compound  symmetry  case  theory  result
KBa₈Pt₄  C2/m  -  DFT-r2SCAN  formation enthalpy -0.7 eV/atom
AlB2-type tantalum diboride  P6/mmm  -  DFT-r2SCAN  width of the photon-energy interval showing hyperbolic behaviour 0.00 eV; chroma C* 1; CIE L* 86; CIE a* 1; b* 0.2; ratio of the second-largest to the largest principal plasma energy 0.96
LaPd2Si2  C2/c  -  DFT-r2SCAN  magnetic moment 0.0 Bohr magnetons per atom
LiTaSe3  C2  -  r²SCAN+rVV10  magnetic moment 0.0 Bohr magnetons per atom
germanium ditelluride  P6₃/mmc  -  r²SCAN+D4  transport spin polarization (negative if minority spins dominate) 0.00 %; vF (rms) 6.00 10⁵ m/s; ωp (E ∥ a) 4.84 eV; ħω_p,b 4.84 eV; c-axis plasma frequency 1.62 eV; lowest plasma frequency ωp along any direction 1.62 eV
TiVAl₂  P4/mmm  (110) surface plane  DFT-r2SCAN  γ_surf 1.8 J/m2
Sr3Sb4O12  Im-3m  -  DFT-r2SCAN  calculated density 5.85 g/cm^3; signed distance to the hull of all other phases (positive above) 151 meV per atom; energy of cohesion 4.68 eV/atom; D(EF) 0.07 per eV per atom
Ti₃O₃N₂  Cmcm  -  DFT-HSE06  κ_lat (a axis, 300 K, HSE06 BTE) 10.92 W/m-K; HSE06-BTE κl ∥ b at 300 K 8.93 W/m-K; c-axis κl at T = 300 K obtained by solving the BTE at the HSE06 level 11.08 W/m-K; cutoff MFP giving half of the total lattice thermal conductivity at 300 K by the BTE with the HSE06 hybrid functional 59.6 nm; orientation-averaged phonon thermal conductivity at 300 K excluding phonon-isotope scattering (BTE with the HSE06 hybrid functional) 10.34 W/m-K; four-phonon scattering fraction for heat-carrying phonons at 300 K (BTE, HSE06) 8.0 %
melilite-type K₂CoV₂O₇  -  -  r²SCAN+U, with HSE06's ε∞  max. k_t² 0.0 %; maximum piezoelectric voltage constant g33 15.7 mV m/N; maximum piezoelectric energy-harvesting FOM (e31,f)²/(ε_0ε_r) 0.1 GPa; maximum thickness-shear mode (TSM) coupling k² 0.4 %
Y2Ir3Al  R-3m  -  the Boltzmann equation for a metal (r²SCAN, scaled by Ziman's formula, with PBEsol's spin-orbit correction)  electrical resistivity due to phonon scattering at 77 K in the Ziman approximation, using r2SCAN with any correction for spin-orbit interaction 8.15 micro-ohm cm
DyAuTl₂  I4/mmm  -  isotropic Eliashberg theory in r²SCAN  superconducting Tc within the isotropic approximation to Eliashberg theory 1.6 K
AgAl₃As₂Te₂  P-4m2  -  DFT-HSE06  Nv*K* (electrons, HSE06) 2.4; HSE06 electron effective mass along the lightest direction 0.28 m₀; HSE06 electron effective mass along the heaviest direction 13.97 m₀; minimum same-k energy spacing from the lowest conduction band to the next near the conduction band minimum in HSE06 0.09 eV; assured electron complexity factor (HSE06) 2.4; assured m*_DOS,e (HSE06) 0.75 m₀
Ba₂Sc₂O₅  Pbam  -  DFT-r2SCAN  formation enthalpy -3.4 eV/atom
thallium bismuth selenide  R-3m  -  phonons at Γ and the response to a field (r²SCAN+rVV10)  static dielectric constant used in AMSET 84.9; effective energy of the polar optical phonons 17 meV
MgZn2S3  Cc  -  DD-RSH-CAM with spin-orbit coupling  calculated lowest direct band-to-band transition energy minus band gap in DD-RSH-CAM 0.00 eV
SrZrGe2O7  C2  -  DFT-r2SCAN  calculated density 4.72 g/cm^3; signed distance to the hull of all other phases (positive above) 12 meV per atom; energy of cohesion 5.86 eV/atom